Crystal & Space group & Case & Functional & Remark & Result \\
\hline
Ag$_{2}$Ga$_{2}$STe$_{3}$ & P3m1 & - & PBEsol+D3(BJ) & - & density of states N(E) averaged over approximately E$_{F}$ ± 0.2 eV 0.739 states/eV per atom \\
InGa$_{2}$B$_{2}$Bi$_{5}$ & R3m & same cell size and shape as InGa$_{2}$B$_{2}$Sb$_{5}$ & BEEF-vdW & - & density of states N(E) averaged over approximately E$_{F}$ ± 0.2 eV 0.198 states/eV per atom \\
Na$_{2}$InAlSe$_{4}$ & I$\bar{4}$ & - & DFT (PBEsol) & - & wavenumber of the lowest-lying optical phonon at the Brillouin zone centre (negative if imaginary) 50.26 1/cm; orientationally averaged electronic relative permittivity ε$_{r}$,∞ 5.204; directionally averaged long-wavelength refractive index 2.281 \\
InBiSe$_{2}$ & R3m & - & r2SCAN+SOC & - & cell volume per atom 29.9 Å³/atom \\
BaAgGa$_{3}$ & I4mm & - & optB88-vdW & - & cell volume per atom 23.5 Å³/atom \\
Cs$_{2}$CaBrClI$_{2}$ & Immm & - & DFT (PBEsol) & - & orientationally averaged electronic relative permittivity ε$_{r}$,∞ 3.139; directionally averaged long-wavelength refractive index 1.772 \\
tungsten phosphide & I4$_{1}$md & - & BEEF-vdW & - & density of states N(E) averaged over approximately E$_{F}$ ± 0.2 eV 0.550 states/eV per atom; average Fermi velocity 4.640 10⁵ m/s \\
TlMgInI$_{2}$Br$_{4}$ & C2 & - & TM & - & electron effective mass m* 0.80 m₀ \\
Zr$_{3}$SnO & Pm$\bar{3}$m & - & SCAN+rVV10 & - & ΔE$_{f}$ -1.37 eV atom⁻¹ \\
MoAu$_{5}$ & Cmmm & - & SevenNet-0 (machine-learned potential) & not the ground state & ΔE$_{f}$ 0.16 eV atom⁻¹ \\
AgZn$_{2}$Al & I$\bar{4}$m2 & - & rVV10 & - & density of states N(E) averaged over approximately E$_{F}$ ± 0.2 eV 0.333 states/eV per atom; average Fermi velocity 11.74 10⁵ m/s \\
KVCl$_{6}$ & R$\bar{3}$ & - & DFT (PBEsol) & doubtful & orientationally averaged electronic relative permittivity ε$_{r}$,∞ 6.135; directionally averaged long-wavelength refractive index 2.477 \\